First-principles data

| compound | symmetry | case | method | result |
|---|---|---|---|---|
| BaLaAl2O6 | Fm-3m | - | DFT-LDA | density of electronic states g(E) within roughly 0.2 eV on either side of the Fermi level 0.771 states/eV per atom |
| NbRuIrCo | Pmmm | under biaxial strain of +1.6% in the (001) plane, other dimensions fixed | r2SCAN meta-GGA | density of electronic states g(E) within roughly 0.2 eV on either side of the Fermi level 0.799 states/eV per atom; Fermi-surface average of v_F 4.145 10⁵ m/s; strain energy E_s 14.02 meV atom⁻¹; mean biaxial stress (tension positive) 9.729 GPa |
| SmIr2Ge2 | I4/mmm | - | DFT (PBEsol) | density of electronic states g(E) within roughly 0.2 eV on either side of the Fermi level 1.850 states/eV per atom; degree of spin polarisation around E_F 80.99 %; largest local magnetic moment (spin contribution) 5.568 Bohr magnetons |
| La2PdSi3 | Pmm2 | biaxial ε_∥ = +1%, (001) plane | optB88-vdW | density of electronic states g(E) within roughly 0.2 eV on either side of the Fermi level 0.434 states/eV per atom |
| YSbSe | I4/mmm | - | DFT (PBEsol) | density of electronic states g(E) within roughly 0.2 eV on either side of the Fermi level 0.075 states/eV per atom; Hill shear modulus 41.27 GPa; Young's modulus E in the Hill approximation 104.7 GPa; C11 140.3 GPa; C12 75.15 GPa; C13 27.13 GPa |
| Ta6NiPt3 | Amm2 | -1.5% biaxial strain in the (100) plane | HSE06 hybrid DFT | density of electronic states g(E) within roughly 0.2 eV on either side of the Fermi level 0.585 states/eV per atom; strain energy E_s 9.944 meV atom⁻¹; mean biaxial stress (tension positive) -6.325 GPa |
| TiGe | P63/mmc | - | HSE06 hybrid DFT | density of electronic states g(E) within roughly 0.2 eV on either side of the Fermi level 0.161 states/eV per atom; Fermi-surface average of v_F 2.847 10⁵ m/s |
| Ta4Cr3 | I4/mmm | in the Ta4Mo3 lattice | WC | density of electronic states g(E) within roughly 0.2 eV on either side of the Fermi level 1.327 states/eV per atom |